DFT results

| crystal | symmetry | theory | energy relative to the I-42d structure [meV/atom] |
|---|---|---|---|
| rhombohedral silver gallium sulfide (AgGaS₂) | R3m, #160 | PW91 | 179.1 |
| CuAu-ordered CuInTe₂ | P4̄m2, #115 | DFT-LDA | 3.55 |
| low cristobalite (O₂Si) | - | SevenNet-l3i5 (machine-learned potential) | 2.80 |